Computed values

With DD-PBE0 on HSE06 geometries, we obtain for Mn on Ga's site next to interstitial N in wurtzite GaN (space group P63mc) (charge -1, spin 2, about Cs symmetry, nucleus: Ga with 4 N at 1.91 to 1.97 Å, 3.26 Å from the atom with the most spin) (remark: the isotropic part lacks core polarization) an isotropic hf interaction constant a of ⁶⁹Ga of 7.85 MHz and an axial hyperfine coupling constant b of ⁶⁹Ga (with A∥ = a + 2b) of 0.70 MHz. Calculations on a nearest-neighbor Be_Ga–V_O pair in monoclinic gallium oxide (charge 0, spin 1/2, on the Ga site with 4 O at a mean 1.84 Å and the O site with 3 Ga at a mean 1.91 Å, about Cs symmetry, nucleus: Ga with 4 O at 1.83 to 1.86 Å, 3.31 Å from the atom with the most spin, mean of 2 alike) with PBEsol on HSE06 geometries (remark: this charge is never the stable one; the isotropic part lacks core polarization) yield an isotropic hf interaction constant a of ⁶⁹Ga of 104 MHz and an axial hyperfine coupling constant b of ⁶⁹Ga (with A∥ = a + 2b) of 1.38 MHz. Calculations on interstitial Ta in zinc-blende GaAs (space group F-43m) (charge +2, spin 3/2, about Td symmetry, nucleus: Ga with 4 As at 2.44 to 2.47 Å, 6.22 Å from the atom with the most spin, mean of 12 alike) with r²SCAN on HSE06 geometries (remark: the isotropic part lacks core polarization; in a test radical the isotropic part was over 25% off the all-electron value) yield an isotropic hf interaction constant a of ⁶⁹Ga of 3.08 MHz and an axial hyperfine coupling constant b of ⁶⁹Ga (with A∥ = a + 2b) of 0.15 MHz.